Computed values

When Fe<sub>3</sub>Sn<sub>2</sub>Ge<sub>3</sub> (P-1) is calculated with r2SCAN, the atomic volume is 17.4 Å^3/atom.